Calculated properties

With r2SCAN+U, we obtain for O24PdTi11 (C222) a bulk modulus of 191 GPa.